Computed values

HISS gives the C_Si–H complex near the interface between SiO2 and the polar faces of 4H-SiC (interface 2 (SiO2 on the carbon face, (000-1), of 4H-SiC), 6.4 Å into the 4H-SiC) (remark: one site in one model; shallow levels aren't counted; the passivant doesn't stay bonded at the defect) a trap charge state in equilibrium with E_F at E_v of 4H-SiC of 1 e and a stable charge state at the CBM of 4H-SiC of -1 e.